TM run on Sn7Co2La3 in P2/m, No. 10, neutral oxygen interstitial, vs. pure elements, 24 atoms/cell (remark: doubtful: it includes the strain energy of another functional's geometry) finished: formation energy E_f = -3.59 eV
r²SCAN+SOC run on Ga2Zn3Ge3N8 in Cmm2, No. 35, substitutional indium impurity at the gallium site (site 1 of 2), site fraction 1/4 (remark: doubtful: it includes the strain energy of another functional's geometry) finished: energy of substitution = 1.61 eV